[EAM (force field)] CoPdPt7 in Fmm2, No. 42: θD from the mean sound velocity = 266.8 K
[DFT-HSE06] AgPbSeF in P4/nmm, No. 129: a = 4.148 Å, c lattice constant = 9.507 Å, theoretical density = 8.385 g/cm3, nearest-neighbor distance averaged over all atoms = 2.668 Å, smallest interatomic separation = 2.557 Å
[DFT-HSE06] V6RhNi in Pm-3, No. 200: DOS near EF (about ±0.4 eV) = 0.707 states/eV per atom, Hill shear modulus = 113.1 GPa, isotropic Young's modulus in the Voigt–Reuss–Hill (VRH) scheme = 292.7 GPa, elastic constant C11 = 442.4 GPa, elastic constant C12 = 133.6 GPa, elastic constant C44 = 91.66 GPa
[DFT-HSE06] Ba2IrNiZn6 in R-3m, (11-20) surface, 13.2 Å film (remark: doubtful: it includes the strain energy of another functional's geometry): E_surf = 0.94 J/m2
[rVV10] MnSb2S4 in P-1, Se substituting for S (site 4 of 4), 1 in 16 (remark: not the ground state): total spin moment per cell = 20 μB, maximum spin magnetic moment on a single atom = 4.273 μB
[DFT-PBEsol] WMo(111) surface in Fd-3m, No. 227, 10.9 Å thick: E_surf = 3.71 J/m2
[DFT-r2SCAN] Ti2InN in P63/mmc, Pd substituting for In, 1 in 8: a = 3.067 Å, c lattice constant = 13.91 Å, mean dopant–neighbour distance over the 12 closest atoms = 3.000 Å, change in cell volume per atom = -0.971 %
[DFT (LDA)] Ti4CoBi2 in I4/mcm, No. 140: DOS near EF (about ±0.4 eV) = 1.005 states/eV per atom
[r²SCANh] gamma-Y2Si2O7 in P2_1/c, No. 14, S-on-O substitution (SO) (site 3 of 4), with 3.57% sulfur (remark: doubtful: the cell isn't fully relaxed): computed largest spacing between adjacent energy levels near the Fermi level = 5.968 eV, computed highest occupied to lowest unoccupied eigenvalue gap = 5.968 eV
[vdW-DF-cx] Sb2OS2(110) surface in Cmc2_1, No. 36, 14.8 Å thick: ionization energy = 5.55 eV
[HSE12] BaV2P2 in I4/mmm, No. 139, Mo-on-vanadium substitution (Mo_V), 1 out of 10: DOS near EF (about ±0.4 eV) = 0.377 states/eV per atom
[DFT-PBEsol] ScHf4N5 in R-3m, No. 166, neutral Hf vacancy defect (VHf) (site 1 of 2), 30-atom simulation cell: DOS near EF (about ±0.4 eV) = 0.230 states/eV per atom